Simulation summary

DFT (r2SCAN) run on wz-Al0.75Sc0.25N with Si and compensating vacancies on 12.5% and 4.17% of the cation lattice sites, respectively, cell and ions relaxed to zero stress, single Al28Sc12Si6N48 SQS cell (remark: the same calculation in r2SCAN+rVV10 missed its lab check) finished: square of the thickness-mode electromechanical coupling factor k_t = 14.1 %